Calculated properties

| compound | case | functional | remark | result |
|---|---|---|---|---|
| TaCl<sub>3</sub>⁺ + Br + 2e⁻ channel in electron ionization of gaseous TaCl<sub>3</sub>Br | - | ωB97M-V//ωB97X-D3(BJ) | not checked against measurements | thermochemical threshold E<sub>th</sub>(0 K) 11.21 eV |
| RuCp adsorbed on Ru(0001) precovered with 3.9 N per nm² | 1.02 nm² cell | optB88-vdW//rev-vdW-DF2 | the same calculation in rev-vdW-DF2 missed its lab check on clean surfaces; the search may have missed a lower arrangement of the layer | formation energy with Ru(s), CH<sub>4</sub>(g) and H<sub>2</sub>(g) as reference states 4.87 eV; ΔΔE_ads vs. clean surface (positive = weaker binding) -0.02 eV |